Relaxed structures from a DFT study of S on C's site at the 30° Shockley partial in C (Fd-3m)

They can include metastable forms and reference structures, such as a clean host or a free molecule. Learned potentials proposed many of the starting structures, and made any amorphous part.

The defect in the dipole's cell (C575S, charge +2), relaxed in r2SCAN:
576
Lattice="13.4648 -12.3769 0.6472 12.7765 12.3769 -0.4994 0 0 10.0687" pbc="T T T"
C 7.863 5.906 -0.175
C 10.815 3.85 -0.057
C 16.62 4.385 -0.078
C 12.259 5.908 -0.053
C 16.611 5.915 -0.087
C 9.334 6.423 -0.107
C 18.055 6.433 -0.13
C 9.353 7.975 -0.087
C 9.402 1.781 -0.024
C 13.774 1.801 0.009
C 10.848 2.308 -0.018
C 15.209 2.323 -0.014
C 15.18 3.862 -0.046
C 12.268 4.367 -0.045
C 13.713 6.421 -0.049
C 13.722 7.961 -0.034
C 10.827 8.485 -0.039
C 15.172 8.471 -0.043
C 10.871 10.029 0.012
C 15.195 10.01 -0.007
C 12.339 10.547 0.035
C 8.116 -0.294 0.133
C 12.396 -0.261 0.083
C 9.508 0.236 0.075
C 8.141 -1.854 0.205
C 18.354 -4.39 0.306
C 6.736 -3.942 0.311
C 6.735 -2.455 0.302
S 19.876 -2.23 0.338
C 5.28 -4.428 0.373
C 19.859 -3.98 0.381
C 3.852 -1.86 0.468
C 21.544 -1.718 0.647
C 3.885 -0.283 0.561
C 2.505 0.25 0.625
C 2.628 1.814 0.743
C 25.883 -0.262 0.765
C 24.466 0.271 0.802
C 4.129 2.313 0.805
C 21.544 -0.183 0.885
C 4.159 3.859 0.864
C 21.671 2.393 0.994
C 21.683 3.916 1.008
C 5.643 4.35 0.979
C 20.234 1.91 1.115
C 8.61 3.838 1.14
C 18.788 4.414 1.109
C 18.783 5.933 1.105
C 7.127 6.42 1.053
C 6.026 -0.438 1.201
C 7.183 1.742 1.155
C 15.946 1.815 1.246
C 8.639 2.291 1.187
C 17.373 2.346 1.2
C 13.003 3.854 1.224
C 17.351 3.882 1.168
C 10.072 4.361 1.18
C 14.449 4.371 1.213
C 10.067 5.909 1.171
C 14.439 5.908 1.205
C 11.53 6.422 1.201
C 15.886 6.423 1.185
C 11.544 7.967 1.221
C 15.89 7.955 1.195
C 13.006 8.479 1.236
C 14.573 -0.254 1.33
C 18.879 -0.17 1.32
C 11.656 0.251 1.332
C 16.002 0.272 1.304
C 11.593 1.794 1.266
C 13.035 2.313 1.257
C 13.041 10.022 1.28
C 14.496 10.537 1.281
C 11.752 -10.538 1.386
C 13.208 -10.027 1.387
C 13.239 -8.484 1.43
C 14.701 -7.976 1.447
C 13.232 -3.859 1.44
C 13.195 -2.318 1.406
C 10.286 -1.816 1.417
C 14.636 -1.798 1.398
C 10.226 -0.273 1.359
C 7.346 0.201 1.351
C 10.352 -7.957 1.471
C 10.353 -6.425 1.48
C 14.71 -6.432 1.465
C 11.8 -5.912 1.46
C 16.173 -5.924 1.497
C 11.786 -4.375 1.45
C 16.159 -4.375 1.486
C 8.886 -3.882 1.495
C 17.623 -3.857 1.531
C 8.86 -2.345 1.463
C 17.556 -2.303 1.488
C 6.009 -1.91 1.55
C 20.22 0.438 1.475
C 19.116 -6.463 1.624
C 7.456 -5.935 1.559
C 7.45 -4.416 1.555
C 18.975 -1.704 1.62
C 20.613 -4.396 1.713
C 4.558 -3.916 1.657
C 4.573 -2.393 1.672
C 22.096 -3.878 1.807
C 4.737 0.212 1.794
C 22.157 -2.327 1.898
C 23.643 -1.815 1.936
C 1.785 -0.271 1.865
C 0.368 0.26 1.903
C 23.751 -0.249 2.048
C 22.372 0.293 2.119
C 4.864 1.763 2.06
C 22.395 1.865 2.201
C 6.386 2.243 2.304
C 6.385 3.818 2.288
C 20.96 4.427 2.291
C 7.862 5.908 2.348
C 19.504 2.455 2.363
C 19.503 3.941 2.353
C 7.86 4.346 2.36
C 16.622 4.384 2.439
C 16.612 5.915 2.43
C 9.333 6.425 2.412
C 18.058 6.433 2.388
C 9.349 7.978 2.436
C 18.111 0.307 2.542
C 9.394 1.779 2.496
C 13.776 1.802 2.526
C 18.093 1.861 2.461
C 10.845 2.306 2.501
C 15.212 2.323 2.503
C 10.813 3.849 2.461
C 15.182 3.862 2.471
C 12.267 4.366 2.473
C 12.259 5.908 2.465
C 13.713 6.422 2.468
C 13.724 7.962 2.484
C 10.824 8.486 2.482
C 15.177 8.473 2.473
C 10.867 10.031 2.539
C 15.208 10.015 2.509
C 13.914 -10.55 2.632
C 12.402 -0.261 2.599
C 16.72 -0.235 2.589
C 9.468 0.238 2.606
C 13.834 0.259 2.579
C 12.335 10.547 2.558
C 11.053 -10.01 2.674
C 15.387 -10.037 2.656
C 11.072 -8.472 2.709
C 15.423 -8.494 2.706
C 12.522 -7.965 2.699
C 12.527 -6.426 2.714
C 13.981 -5.915 2.718
C 9.617 -4.386 2.741
C 13.966 -4.374 2.709
C 11.056 -3.865 2.709
C 15.419 -3.859 2.722
C 11.023 -2.325 2.676
C 15.375 -2.315 2.684
C 8.119 -1.836 2.727
C 12.457 -1.804 2.653
C 16.813 -1.784 2.698
C 8.024 -0.302 2.661
C 16.898 -7.992 2.756
C 8.184 -6.435 2.794
C 16.908 -6.44 2.775
C 9.628 -5.917 2.751
C 18.381 -5.932 2.843
C 18.377 -4.368 2.829
C 6.717 -3.899 2.832
C 6.701 -2.354 2.823
C 5.278 -4.419 2.891
C 19.856 -3.844 2.904
C 19.873 -2.273 2.916
C 3.887 -1.859 2.983
C 21.412 -1.771 3.127
C 3.99 -0.303 3.065
C 2.552 0.245 3.124
C 20.272 0.433 3.181
C 25.873 -0.261 3.295
C 21.589 -0.216 3.331
C 24.455 0.271 3.334
C 2.64 1.809 3.254
C 4.134 2.307 3.317
C 4.163 3.858 3.378
C 20.257 1.907 3.54
C 21.679 2.401 3.493
C 21.687 3.919 3.521
C 5.645 4.352 3.494
C 18.787 4.415 3.636
C 18.783 5.934 3.63
C 7.122 6.439 3.565
C 7.161 1.735 3.682
C 8.632 2.285 3.707
C 17.371 2.348 3.724
C 8.605 3.835 3.658
C 13.004 3.854 3.74
C 17.35 3.883 3.692
C 10.071 4.36 3.697
C 14.449 4.371 3.73
C 10.065 5.909 3.688
C 14.439 5.908 3.721
C 11.53 6.422 3.718
C 15.885 6.422 3.702
C 11.543 7.966 3.738
C 15.889 7.953 3.713
C 18.968 -0.199 3.767
C 11.66 0.251 3.841
C 15.996 0.271 3.831
C 11.594 1.795 3.781
C 15.944 1.815 3.769
C 13.036 2.314 3.773
C 13.006 8.479 3.753
C 13.043 10.022 3.796
C 14.499 10.537 3.794
C 11.749 -10.538 3.909
C 13.207 -10.026 3.908
C 13.239 -8.483 3.948
C 13.194 -2.318 3.925
C 10.288 -1.816 3.928
C 14.633 -1.799 3.918
C 10.233 -0.271 3.867
C 14.569 -0.254 3.856
C 7.27 0.199 3.936
C 10.353 -7.955 3.987
C 14.701 -7.974 3.965
C 10.354 -6.424 3.997
C 14.711 -6.43 3.982
C 11.8 -5.912 3.977
C 16.175 -5.92 4.014
C 11.786 -4.375 3.968
C 16.165 -4.371 4.002
C 8.887 -3.882 4.006
C 13.231 -3.859 3.958
C 17.63 -3.848 4.043
C 8.862 -2.345 3.975
C 17.599 -2.297 3.995
C 19.075 -1.741 4.034
C 19.118 -6.457 4.138
C 7.456 -5.935 4.069
C 7.451 -4.416 4.062
C 20.599 -4.37 4.212
C 4.554 -3.92 4.179
C 4.563 -2.401 4.208
C 5.984 -1.906 4.16
C 22.08 -3.868 4.325
C 22.115 -2.315 4.393
C 1.797 -0.272 4.372
C 4.658 0.218 4.378
C 0.378 0.259 4.409
C 23.609 -1.813 4.451
C 5.97 -0.435 4.524
C 23.696 -0.248 4.579
C 22.257 0.302 4.64
C 4.843 1.773 4.588
C 22.357 1.859 4.718
C 6.378 2.255 4.824
C 6.382 3.823 4.805
C 20.962 4.419 4.807
C 19.537 2.354 4.874
C 19.522 3.899 4.866
C 7.858 4.35 4.875
C 7.859 5.914 4.859
C 16.611 5.916 4.947
C 9.33 6.427 4.926
C 18.055 6.434 4.905
C 9.345 7.98 4.946
C 18.208 0.304 5.034
C 9.402 1.78 5.01
C 13.773 1.802 5.044
C 18.117 1.838 4.969
C 10.848 2.308 5.016
C 15.208 2.324 5.02
C 10.814 3.85 4.977
C 15.18 3.863 4.988
C 12.268 4.367 4.99
C 16.619 4.386 4.956
C 12.259 5.908 4.981
C 13.713 6.421 4.985
C 13.722 7.961 5.001
C 10.821 8.486 4.995
C 15.172 8.471 4.991
C 10.861 10.03 5.047
C 15.196 10.01 5.028
C 13.918 -10.55 5.146
C 12.395 -0.261 5.117
C 16.763 -0.241 5.089
C 9.508 0.236 5.109
C 13.826 0.258 5.097
C 12.334 10.547 5.07
C 11.038 -10.017 5.192
C 15.39 -10.038 5.171
C 11.066 -8.476 5.227
C 15.424 -8.494 5.221
C 12.519 -7.967 5.217
C 12.526 -6.427 5.231
C 13.981 -5.915 5.235
C 13.968 -4.373 5.225
C 11.053 -3.864 5.226
C 15.422 -3.857 5.237
C 11.02 -2.325 5.194
C 15.384 -2.313 5.195
C 8.141 -1.854 5.239
C 12.453 -1.805 5.17
C 16.835 -1.785 5.199
C 8.116 -0.294 5.167
C 16.899 -7.993 5.271
C 8.181 -6.434 5.311
C 16.91 -6.44 5.29
C 9.627 -5.917 5.269
C 9.614 -4.385 5.259
C 18.378 -4.365 5.34
C 6.736 -3.941 5.345
C 6.735 -2.455 5.337
C 18.381 -5.929 5.357
C 5.28 -4.428 5.408
C 19.853 -3.833 5.412
C 19.854 -2.254 5.39
C 3.853 -1.86 5.503
C 21.379 -1.767 5.643
C 3.886 -0.283 5.595
C 2.505 0.25 5.659
C 25.881 -0.263 5.8
C 24.462 0.269 5.837
C 2.629 1.814 5.777
C 4.129 2.314 5.839
C 21.505 -0.215 5.907
C 4.16 3.86 5.898
C 21.669 2.392 6.027
C 21.683 3.915 6.042
C 5.643 4.354 6.011
C 20.231 1.91 6.146
C 18.787 4.415 6.142
C 18.783 5.934 6.139
C 7.121 6.438 6.078
C 6.026 -0.438 6.235
C 7.183 1.742 6.189
C 8.639 2.291 6.221
C 17.372 2.349 6.23
C 8.609 3.838 6.172
C 17.35 3.883 6.201
C 10.072 4.362 6.213
C 14.449 4.372 6.248
C 10.066 5.91 6.202
C 14.439 5.909 6.239
C 11.529 6.423 6.234
C 15.886 6.423 6.219
C 15.891 7.955 6.229
C 18.889 -0.198 6.336
C 16.001 0.273 6.332
C 11.593 1.794 6.3
C 15.945 1.816 6.278
C 13.035 2.314 6.291
C 13.003 3.854 6.258
C 11.543 7.967 6.253
C 13.005 8.479 6.27
C 13.041 10.022 6.312
C 14.496 10.537 6.314
C 11.751 -10.54 6.42
C 13.208 -10.027 6.422
C 13.194 -2.318 6.439
C 14.634 -1.798 6.427
C 10.226 -0.273 6.394
C 14.572 -0.254 6.362
C 7.346 0.201 6.385
C 11.656 0.251 6.366
C 13.239 -8.484 6.464
C 10.351 -7.957 6.505
C 14.702 -7.975 6.481
C 10.353 -6.425 6.514
C 14.71 -6.431 6.499
C 11.8 -5.912 6.494
C 16.174 -5.922 6.529
C 11.786 -4.375 6.484
C 16.163 -4.373 6.517
C 8.886 -3.882 6.529
C 13.231 -3.859 6.473
C 8.86 -2.345 6.498
C 17.589 -2.301 6.5
C 10.286 -1.816 6.451
C 19.044 -1.745 6.517
C 20.214 0.437 6.492
C 7.456 -5.934 6.593
C 7.45 -4.415 6.59
C 17.625 -3.851 6.554
C 6.009 -1.91 6.584
C 19.117 -6.457 6.652
C 20.598 -4.37 6.717
C 4.558 -3.916 6.691
C 4.573 -2.393 6.706
C 22.081 -3.871 6.837
C 4.737 0.212 6.828
C 22.116 -2.323 6.895
C 1.785 -0.272 6.899
C 0.367 0.259 6.935
C 23.619 -1.818 6.958
C 23.74 -0.253 7.077
C 22.359 0.281 7.139
C 4.864 1.763 7.093
C 22.391 1.859 7.231
C 6.385 2.243 7.338
C 6.385 3.818 7.319
C 20.959 4.427 7.325
C 19.503 2.457 7.392
C 19.503 3.942 7.386
C 7.86 4.346 7.389
C 7.862 5.906 7.37
C 9.332 6.425 7.443
C 18.058 6.433 7.422
C 18.106 0.31 7.543
C 9.394 1.779 7.53
C 18.091 1.862 7.485
C 10.845 2.306 7.535
C 15.211 2.323 7.536
C 10.813 3.849 7.495
C 15.182 3.862 7.505
C 12.267 4.366 7.507
C 16.622 4.384 7.473
C 12.259 5.908 7.498
C 16.612 5.915 7.464
C 13.713 6.422 7.502
C 9.348 7.979 7.46
C 13.724 7.962 7.517
C 10.823 8.486 7.512
C 15.177 8.473 7.507
C 15.208 10.015 7.542
C 12.402 -0.261 7.633
C 16.718 -0.234 7.614
C 9.468 0.238 7.64
C 13.834 0.259 7.612
C 13.776 1.802 7.56
C 10.866 10.031 7.559
C 12.334 10.546 7.587
C 13.914 -10.55 7.666
C 11.05 -10.012 7.706
C 15.386 -10.037 7.69
C 11.07 -8.473 7.743
C 15.422 -8.494 7.74
C 12.521 -7.966 7.733
C 12.527 -6.426 7.748
C 13.966 -4.374 7.742
C 11.056 -3.865 7.743
C 11.023 -2.325 7.711
C 15.374 -2.315 7.709
C 12.457 -1.804 7.687
C 16.81 -1.781 7.701
C 8.024 -0.302 7.695
C 16.898 -7.992 7.789
C 8.184 -6.435 7.828
C 16.908 -6.441 7.806
C 9.628 -5.917 7.786
C 13.981 -5.915 7.751
C 9.617 -4.386 7.776
C 15.419 -3.858 7.751
C 8.119 -1.836 7.761
C 18.379 -5.933 7.872
C 5.278 -4.419 7.926
C 18.375 -4.369 7.851
C 6.717 -3.899 7.867
C 19.849 -3.842 7.917
C 6.701 -2.354 7.858
C 19.853 -2.264 7.862
C 3.887 -1.86 8.017
C 21.404 -1.77 8.144
C 3.99 -0.303 8.099
C 2.552 0.245 8.158
C 20.267 0.437 8.196
C 25.872 -0.262 8.326
C 2.64 1.809 8.288
C 21.581 -0.217 8.358
C 24.454 0.271 8.362
C 4.134 2.306 8.351
C 4.162 3.856 8.411
C 21.678 2.4 8.523
C 5.644 4.348 8.526
C 20.255 1.907 8.57
C 21.686 3.919 8.554
C 7.127 6.418 8.589
C 7.161 1.735 8.716
C 8.632 2.285 8.74
C 8.606 3.835 8.691
C 17.35 3.882 8.726
C 10.071 4.359 8.731
C 18.787 4.414 8.67
C 10.066 5.908 8.72
C 18.783 5.933 8.664
C 15.885 6.422 8.736
C 15.889 7.952 8.747
C 18.945 -0.169 8.762
C 11.594 1.795 8.815
C 15.944 1.815 8.802
C 13.036 2.314 8.807
C 17.371 2.346 8.754
C 13.004 3.854 8.774
C 14.449 4.371 8.764
C 14.439 5.908 8.756
C 11.53 6.422 8.751
C 11.545 7.966 8.769
C 13.007 8.479 8.786
C 13.043 10.022 8.827
C 14.499 10.537 8.827
C 11.748 -10.539 8.94
C 13.206 -10.026 8.941
C 14.634 -1.798 8.948
C 18.979 -1.683 8.893
C 10.233 -0.271 8.901
C 14.569 -0.254 8.889
C 11.66 0.251 8.875
C 15.994 0.271 8.86
C 13.238 -8.484 8.982
C 10.353 -7.955 9.02
C 14.701 -7.975 8.998
C 10.354 -6.424 9.031
C 14.71 -6.431 9.016
C 11.8 -5.912 9.011
C 16.174 -5.922 9.046
C 11.786 -4.375 9.002
C 16.16 -4.373 9.034
C 8.887 -3.882 9.041
C 13.231 -3.859 8.991
C 8.862 -2.345 9.009
C 13.194 -2.318 8.958
C 17.563 -2.296 9.004
C 10.288 -1.816 8.962
C 7.27 0.199 8.97
C 7.457 -5.935 9.103
C 7.451 -4.416 9.097
C 17.626 -3.853 9.065
C 19.116 -6.464 9.166
C 20.611 -4.401 9.219
C 4.554 -3.92 9.213
C 4.563 -2.401 9.242
C 5.984 -1.907 9.194
C 22.092 -3.878 9.358
C 22.149 -2.319 9.406
C 1.796 -0.272 9.405
C 4.658 0.218 9.412
C 0.377 0.259 9.442
C 23.631 -1.813 9.474
C 5.97 -0.435 9.559
C 23.703 -0.244 9.608
C 4.843 1.772 9.622
C 22.266 0.311 9.665
C 22.36 1.864 9.749
C 6.382 3.821 9.839
C 20.962 4.417 9.841
C 6.378 2.254 9.859
C 19.538 2.351 9.908
C 19.522 3.897 9.9
C 7.86 4.346 9.909
C 18.116 1.839 10.003
C 16.757 -0.237 10.123
C 13.827 0.258 10.131
C 18.197 0.306 10.065
C 13.918 -10.55 10.18
C 11.039 -10.015 10.225
C 15.389 -10.039 10.205
C 11.02 -2.325 10.228
C 15.38 -2.313 10.23
C 12.455 -1.804 10.205
C 16.825 -1.778 10.231
C 11.066 -8.475 10.26
C 15.423 -8.496 10.255
C 12.52 -7.967 10.251
C 16.897 -7.997 10.305
C 8.181 -6.434 10.345
C 12.526 -6.427 10.265
C 16.904 -6.447 10.324
C 9.627 -5.917 10.303
C 13.981 -5.915 10.269
C 9.614 -4.385 10.293
C 13.967 -4.373 10.26
C 11.054 -3.864 10.261
C 15.421 -3.857 10.271
C 18.374 -5.949 10.391
